| Compound | Space group | Functional | Result |
|---|---|---|---|
| Cu12Ni4Tb7CsSi14Sb2 | P4mm | r2SCAN | atomic volume 16.9 Å3/atom |
| Li2MgZrO4 | I-4m2 | r2SCAN | ρ 4.06 g/cm3; energy relative to the most stable decomposition products 16 meV per atom; cohesive energy of the solid 5.68 eV/atom |
| HfBe4C3 | R-3m | r2SCAN | B0 217 GPa |
| Ga2Tl2SiSe6 | I4/mcm | r2SCAN+rVV10 | B0 27 GPa |